Calculated properties

compound, symmetry, system, theory, remark, result
Zr3SnN, "Cmcm, #63", "Ge_Sn, 1 in 6", r2SCAN-L, -, density of states within about 0.4 eV of the Fermi level 0.491 states/eV per atom
TiPt2SSe5, P3m1, -, DFT-LDA, -, density of states within about 0.4 eV of the Fermi level 0.271 states/eV per atom
W3GaAl3Ge2, "C2, #5", -, r2SCAN+D3(BJ)+SOC, -, density of states within about 0.4 eV of the Fermi level 0.327 states/eV per atom
HfRhP, "P31m, #157", "neutral Hf_Rh, 27-atom cell", WC, -, density of states within about 0.4 eV of the Fermi level 0.475 states/eV per atom
Sc6Se5S, "C2/m, #12", "neutral V_Sc (site 2 of 2), 36-atom cell", r2SCAN meta-GGA, -, density of states within about 0.4 eV of the Fermi level 0.431 states/eV per atom
fluorite-type PtIn2, -, "As_Pt, 1 in 8", MS-PBEl, -, density of states within about 0.4 eV of the Fermi level 0.325 states/eV per atom
Sc5Fe2Cu, Fmmm, "neutral Sc-on-Cu antisite, 32-atom cell", HSE06 hybrid DFT, -, density of states within about 0.4 eV of the Fermi level 0.641 states/eV per atom; spin polarisation near the Fermi level -5.32 %; net spin moment of the cell 10.98 μB; largest spin moment on one atom 2.825 μB
TiV2Sn, "P42/mmc, #131", "Nb_Ti, 12.5% Nb", DFT (PBEsol), "doubtful: the cells may differ in a second way, such as a distortion that only some of them made, so their differences needn't come from the stated change", density of states within about 0.4 eV of the Fermi level 1.349 states/eV per atom
ZrTe3, P21/m, -, r2SCAN meta-GGA, -, density of states within about 0.4 eV of the Fermi level 0.270 states/eV per atom
Ta2Mo3, "P4/mmm, #123", -, HSE06 hybrid DFT, -, density of states within about 0.4 eV of the Fermi level 0.515 states/eV per atom
Magnéli phase Ti6O11, "P-1, #2", "P_O (site 1 of 11), 1 in 22", r2SCAN+D3(BJ)-ATM, -, density of states within about 0.4 eV of the Fermi level 0.385 states/eV per atom; spin polarisation near the Fermi level 39.67 %; net spin moment of the cell 2.937 μB; largest spin moment on one atom 0.473 μB
IrB3, P63/mmc, "neutral B vacancy (6-fold site), 32-atom cell", HSE06 hybrid DFT, -, density of states within about 0.4 eV of the Fermi level 0.253 states/eV per atom